[r²SCAN+D4] As2Te in P-3m1: mean imaginary relative permittivity ε″ due to interband transitions in the 800–2500 nm range = 48.4
[r²SCAN] Ti5CN4 in R-3m: mean imaginary relative permittivity ε″ due to interband transitions in the 800–2500 nm range = 11.6, spectrally averaged (700–1350 nm) volume-normalised absorption of a small nanosphere in water = 4.0 μm² per μm³, spectrally averaged (400–700 nm) volume-normalised absorption of a small nanosphere in water = 31.5 μm² per μm³
[r²SCAN+rVV10] Ca3Ga11 intermetallic in Immm: mean imaginary relative permittivity ε″ due to interband transitions in the 800–2500 nm range = 44.2, spectrally averaged (700–1350 nm) volume-normalised absorption of a small nanosphere in water = 4.2 μm² per μm³, spectrally averaged (400–700 nm) volume-normalised absorption of a small nanosphere in water = 10.0 μm² per μm³
[r²SCAN] Hf2Sn intermetallic in Pnma: mean imaginary relative permittivity ε″ due to interband transitions in the 800–2500 nm range = 35.0, spectrally averaged (700–1350 nm) volume-normalised absorption of a small nanosphere in water = 4.7 μm² per μm³, spectrally averaged (400–700 nm) volume-normalised absorption of a small nanosphere in water = 13.0 μm² per μm³